r²SCAN+rVV10 gives a surface Hf atom (bonded to 5 F and 2 O, and to O of the adsorbate; 1.2 Å below the adsorbate-free surface's top heavy atom) beside adsorbed atomic O on fluorinated (-111) surface of monoclinic HfO2 with 18.3 F atoms per nm² (coverage 0.76 per nm²) (remark: the surface is metastable, as it has a lower form; a bond of the surface opens) a d_min(Hf–F) of 1.87 Å, a max. Hf-F bond distance of 2.33 Å, a d_min(Hf–O) of 2.25 Å, a max. Hf-O bond distance of 2.33 Å and a Hf–O(ads) bond length of 2.29 Å.